According to a fit to the RPA's screening (on r2SCAN's bands), trigonal Nd2O2(CN2) (neodymium dioxymonocyanamide) (P-3m1) has an inverse range of the screening of 1.32 Å⁻¹.
At the a fit to the RPA's screening (on r2SCAN's bands) level, triclinic Ba1 F1 Sb1 Se2 (P-1) shows an inverse range of the screening of 1.20 Å⁻¹.
According to a fit to the RPA's screening (on r2SCAN's bands), Ba5Nb4O15 (P-3m1) has an inverse range of the screening of 1.41 Å⁻¹.
At the a fit to the RPA's screening (on r2SCAN's bands) level, M-type lutetium tantalate (C2/c) shows an inverse range of the screening of 1.48 Å⁻¹.
At the a fit to the RPA's screening (on r2SCAN's bands) level, monoclinic Ag1 Cd1 Ga1 Te3 (Cm) shows an inverse range of the screening of 1.14 Å⁻¹.
According to a fit to the RPA's screening (on r2SCAN's bands), orthorhombic Se1 Si2 (Cmcm) has an inverse range of the screening of 1.19 Å⁻¹.
At the a fit to the RPA's screening (on r2SCAN's bands) level, cubic cadmium selenide (F-43m) shows an inverse range of the screening of 1.18 Å⁻¹.
At the a fit to the RPA's screening (on r2SCAN's bands) level, orthorhombic B1 Ba1 S3 (Pnnm) shows an inverse range of the screening of 1.18 Å⁻¹.
According to a fit to the RPA's screening (on r2SCAN's bands), tetragonal Cd4 Hg1 Te5 (I-4) has an inverse range of the screening of 1.12 Å⁻¹.
At the a fit to the RPA's screening (on r2SCAN's bands) level, tetragonal Ag3 Hg2 In3 Te8 (P-4) shows an inverse range of the screening of 1.12 Å⁻¹.
According to a fit to the RPA's screening (on r2SCAN's bands), orthorhombic Mg7 N6 Si1 (Ibam) has an inverse range of the screening of 1.32 Å⁻¹.
According to a fit to the RPA's screening (on r2SCAN's bands), BeGeAs2 (I-42d) has an inverse range of the screening of 1.23 Å⁻¹.
According to a fit to the RPA's screening (on r2SCAN's bands), tetragonal Ag1 Al1 Mg2 Te4 (I-4) has an inverse range of the screening of 1.12 Å⁻¹.
At the a fit to the RPA's screening (on r2SCAN's bands) level, chalcopyrite CuBSe2 (I-42d) shows an inverse range of the screening of 1.32 Å⁻¹.
According to a fit to the RPA's screening (on r2SCAN's bands), spinel zinc gallate has an inverse range of the screening of 1.49 Å⁻¹.
At the a fit to the RPA's screening (on r2SCAN's bands) level, Sr3Sc4O9 (R3) shows an inverse range of the screening of 1.41 Å⁻¹.
At the a fit to the RPA's screening (on r2SCAN's bands) level, tetragonal Hg4 Mg1 Te5 (I-4m2) shows an inverse range of the screening of 1.10 Å⁻¹.
According to a fit to the RPA's screening (on r2SCAN's bands), cubic Mg2GeO4 (magnesium orthogermanate) (Fd-3m) has an inverse range of the screening of 1.46 Å⁻¹.
According to a fit to the RPA's screening (on r2SCAN's bands), rhombohedral Cu3 Sc1 Se3 (R-3) has an inverse range of the screening of 1.29 Å⁻¹.
According to a fit to the RPA's screening (on r2SCAN's bands), Ag3PSe4 (Pmn21) has an inverse range of the screening of 1.24 Å⁻¹.
At the a fit to the RPA's screening (on r2SCAN's bands) level, monoclinic La2 Na1 O6 Ta1 (P2_1/c) shows an inverse range of the screening of 1.41 Å⁻¹.
At the a fit to the RPA's screening (on r2SCAN's bands) level, monoclinic Cd1 Cu1 Ga1 S3 (Cm) shows an inverse range of the screening of 1.27 Å⁻¹.